| Compound | Symmetry | Theory | Average atomic basin volume of potassium from Bader analysis [Å³] | Average atomic basin volume of lithium from Bader analysis [Å³] | Average atomic basin volume of zirconium from Bader analysis [Å³] | Average atomic basin volume of tellurium from Bader analysis [Å³] |
|---|---|---|---|---|---|---|
| ordered K<sub>1.5</sub>Li<sub>0.5</sub>ZrTe<sub>3</sub> | C2/m | r²SCAN+rVV10 | 22.0 | 4.3 | 15.3 | 47.5 |